Calculated properties

| formula | system | method | remark | result |
|---|---|---|---|---|
| otherwise bare GaN(10-10) | reaction Ga(CH3)2* + H* → GaCH3* + CH4(g) (elimination from an adsorbed fragment; the group's CH3 leaves with the other site's H) at two bonded surface atoms (Ga-H and N-Ga(CH3)2), 1.32 nm² cell | HSE06-D3(BJ)//r2SCAN+rVV10 | not checked against measurements | activation barrier 2.36 eV; Eb,rev referenced to the adsorbed products 1.78 eV |
| clean W(110) | reaction C2H5O* → C2H5* + O* at a full inhibitor layer of ethanol (bound by EtOH → C2H5O* + ½ H2; 6.7 per nm²), 1.48 nm² cell | optB88-vdW//r2SCAN+rVV10 | r2SCAN+rVV10 missed its lab check on layers' densities and losses; a lower path may exist | activation energy 0.82 eV |